First-principles data

We ran HSE06 with spin–orbit coupling on the In0.3125Ga0.6875As0.3125Sb0.6875–Al0.75Ga0.25As0.0625Sb0.9375 heterointerface (substrate: GaSb(001)) and found that its valence-band offset (In0.3125Ga0.6875As0.3125Sb0.6875 minus Al0.75Ga0.25As0.0625Sb0.9375) is 0.264 eV and its calculated band gap of Al0.75Ga0.25As0.0625Sb0.9375 is 1.41 eV.